DFT results

Within HSE06, Nb3Ni intermetallic (No. 223) is found to have an electronic DOS in a window of about ±0.4 eV centered on the Fermi energy of 0.826 states/eV per atom.

Within PBEsol, Ru3Rh2CoAl6 (C2/m) (remark: doubtful: the average over energy may be far from the value at the Fermi level itself, and can even change the other way) is found to have an electronic DOS in a window of about ±0.4 eV centered on the Fermi energy of 0.485 states/eV per atom.

An iridium atom occupying a cobalt lattice site in CoPt3 intermetallic (No. 47) (1 in 8) was studied in PBEsol, where its cell parameter a equals 2.713 Å, its b equals 3.820 Å, its lattice parameter c equals 5.475 Å, its average distance from the impurity site to the 12 nearest atoms equals 2.721 Å and its relative change in volume per atom equals 0.625 %.

Within HISS, the (110) surface of Ti2MnIn (P4/mmm) (8.5 Å film) (remark: doubtful: it includes the strain energy of another functional's geometry) is found to have a surface energy of 2.07 J m-2.

Within HSE06, the (101) surface of Nb2MoGa2 intermetallic (No. 127) (7.8 Å film) is found to have a computed band gap of 0.00 eV.

Within r²SCAN, Sn substituting for Ga in hexagonal YGaO3 (P63cm) (1 in 6) is found to have a cell parameter a of 6.096 Å, a lattice parameter c of 11.79 Å, an average distance from the impurity site to the 5 nearest atoms of 2.121 Å and a relative change in volume per atom of 2.877 %.

Within B3PW91, Ag2GeTe3 (No. 36) is found to have a computed band gap of 1.03 eV. When Ag2GeTe3 (phase not stated) is measured, the band gap is 0.25 eV (existence of the compound disputed).

Within PBEsol, the (110) surface of hafnium molybdenum nitride (HfMoN) (No. 129) (9.0 Å film) is found to have a work function Φ of 3.77 eV.

Within r²SCAN, a tin atom occupying a titanium lattice site in hafnium titanium nitride (Hf5TiN6) (No. 187) (1 in 4) is found to have an electronic DOS in a window of about ±0.4 eV centered on the Fermi energy of 0.264 states/eV per atom.

Within HSE06, BaMnIn3 intermetallic (No. 221) (remark: doubtful) is found to have a bulk modulus B of 9 GPa.

strontium tin antimonide (Sr3Sn4Sb) (No. 140) was studied in HSE06, where its electronic DOS in a window of about ±0.4 eV centered on the Fermi energy equals 0.430 states/eV per atom.

Neutral antisite antimony on the arsenic sublattice (site 3 of 4) in GaAl5As4Sb2 (No. 156) (48-atom cell, from the pure elements) was studied in r2SCAN+rVV10, where its formation energy E_f equals 0.84 eV.

Within MACE-MPA-0 (machine-learned potential), a neutral phosphorus monovacancy (site 3 of 4) in gallium aluminum phosphide (Ga5AlP6) (No. 25) (24-atom cell, from the pure elements) is found to have a formation energy E_f of 2.68 eV.

Within vdW-DF3-opt2, an atomically thin sheet of strontium thallium oxide (SrTl2O2) (No. 166) (3 layers) is found to have an ionization potential of 5.16 eV.

S substituting for O (next to 4 Ba and 2 Sr) in Ba3SrO4 (Cmmm) (6.25% S) was studied in HSE06, where its cell parameter a equals 7.784 Å, its b equals 11.04 Å, its lattice parameter c equals 3.881 Å, its average distance from the impurity site to the 6 nearest atoms equals 2.947 Å and its relative change in volume per atom equals 3.349 %.

The (110) surface of RuPdGa2 intermetallic (No. 225) (4.3 Å film) was studied in r2SCAN+SOC (remark: doubtful: it includes the strain energy of another functional's geometry), where its surface energy equals 1.39 J m-2.

Within r²SCAN, a silicon atom occupying a carbon lattice site (next to 2 Nb, 2 Ta and 2 Ti) in titanium tantalum niobium carbide (Ti2TaNbC4) (No. 139) (1 in 16) is found to have a cell parameter a of 4.473 Å, a lattice parameter c of 8.849 Å, an average distance from the impurity site to the 6 nearest atoms of 2.368 Å and a relative change in volume per atom of 3.451 %.

Within r²SCAN, a strontium atom occupying a barium lattice site in Ba2Mg17 intermetallic (No. 166) (1 in 4) is found to have an energy of substitution of 0.18 eV.

Ba3Sr3S2Te2Se2 (P2/m) was studied in PBEsol+D3(BJ), where its heat of formation equals -2.12 eV atom⁻¹.

In3GaAs2Sb2 (No. 38) was studied in PET-MAD-S 1.6+D3(BJ) (machine-learned potential), where its volume equals 29.6 A^3/atom.

Within PBEsol, a neutral selenium monovacancy in Sc2GeSe (No. 166) (28-atom cell, from the pure elements) is found to have a formation energy E_f of 4.36 eV.

Within PBEsol, the (11-20) surface of potassium zinc phosphide (KZnP) (No. 187) (6.0 Å film) is found to have an ionization potential of 3.82 eV.

Within HSE06, neutral antisite gallium on the antimony sublattice (next to 1 Al and 3 Ga) in Ga5Al3As6Sb2 (No. 6) (32-atom cell, from the pure elements) (remark: doubtful: it includes the strain energy of another functional's geometry) is found to have a formation energy E_f of 1.83 eV.

A neutral As vacancy (next to 2 Ni, 2 Pd and 3 Zr) in Zr3PdNi3As4 (Pm) (33-atom cell) was studied in HISS, where its electronic DOS in a window of about ±0.4 eV centered on the Fermi energy equals 0.264 states/eV per atom.

Within HSE06, a neutral sulfur monovacancy (site 5 of 6) in Cd5Zn3S6Te2 (No. 160) (48-atom cell, from the pure elements) (remark: doubtful: it includes the strain energy of another functional's geometry) is found to have a formation energy E_f of 2.67 eV.

Ni substituting for Pd (4-fold site) in Y2Pd3RhGe4 (C222) (1 in 9) was studied in HSE06, where its electronic DOS in a window of about ±0.4 eV centered on the Fermi energy equals 0.385 states/eV per atom.

Within r²SCAN, hafnium zirconium titanium germanide (HfZrTi2Ge2) (No. 42) is found to have a D_calc of 7.918 g/cc, a ⟨d_NN⟩ of 2.727 Å, a mean bond length at the Hf site for 5-fold coordination of 2.786 Å and a mean bond length at the Zr site for 5-fold coordination of 2.786 Å.

Ba substituting for Cs in Cs2MoCl4Br2 (I4/mmm) (1 in 8) was studied in PBEsol+DMFT, where its long-time d-shell moment in the paramagnet (maximum over sites) equals 2.088 μ_B and its largest unscreened (instantaneous) d-shell local moment equals 2.443 μ_B.

the trivanadium tetrasulfide(010) surface (No. 12) (4.8 Å film) was studied in r²SCAN (remark: not the ground state), where its computed band gap equals 0.00 eV.

A copper atom occupying a palladium lattice site in VPd2Ag intermetallic (No. 123) (1 in 16) was studied in MS-B86bl, where its electronic DOS in a window of about ±0.4 eV centered on the Fermi energy equals 0.823 states/eV per atom.

The (010) surface of cobalt tin germanide (Co2SnGe) (No. 14) (9.4 Å film) was studied in r²SCAN, where its electronic DOS in a window of about ±0.2 eV centered on the Fermi energy equals 0.658 states/eV per atom.

Within SCAN+rVV10, the (001) surface of RbTlAu2I4 (I222) (8.7 Å film) (remark: doubtful: it includes the strain energy of another functional's geometry) is found to have a surface energy of 0.16 J m-2.